When ordered In0.25Al0.25Ga0.5Sb (I-4) is calculated with PBEsol, the K0 is 50 GPa.

We ran PET-OMat-S+D3(BJ) (machine-learned potential) on ordered Sr0.5Ca0.5O (R-3m) and found that its K0 is 99 GPa.

Experiment gives Mn (I-43m) a bulk modulus of 119 GPa (298 K). When hcp Mn is calculated with r2SCAN, the K0 is 310 GPa.

When Ca2MgNSb (P4/mmm) is calculated with PBEsol, the K0 is 68 GPa.

When YHfZr2 (P4/mmm) is calculated with HSE06, the K0 is 75 GPa.

We ran PET-OMAD-S (machine-learned potential) on ordered ZnSnSb0.5P1.5 (C2) and found that its K0 is 62 GPa.

When ReRh2 (Immm) is calculated with MACE-MPA-0 (machine-learned potential), the K0 is 317 GPa.

When CuCo2Al3 (P4/mmm) is calculated with PBEsol, the K0 is 169 GPa.

When NbRu5Si4 (P4/mmm) is calculated with PET-OMat-S (machine-learned potential), the K0 is 236 GPa.

When K2CaSnGeS4 (Cm) is calculated with r2SCAN, the K0 is 27 GPa.

We ran SevenNet-0 (machine-learned potential) on Pb3SrTa2O9 (P6_3/m) and found that its K0 is 82 GPa.

When ordered Mg0.2Cd0.4Hg0.4Se (Imm2) is calculated with PBEsol, the K0 is 51 GPa.

Experiment gives ZnS (F-43m) a bulk modulus of 77 GPa (zincblende). We ran AFQMC on cubic ZnS and found that its K0 is 84 GPa.

When HfPtSSe3 (Pm) is calculated with rVV10, the K0 is 40 GPa.

We ran MACE-MPA-0 (machine-learned potential) on ordered Hg0.2Zn0.8S0.2Te0.8 (I-4) and found that its K0 is 44 GPa.

When GaPS2Se2 (C2) is calculated with PET-OMat-S+D3(BJ) (machine-learned potential), the K0 is 32 GPa.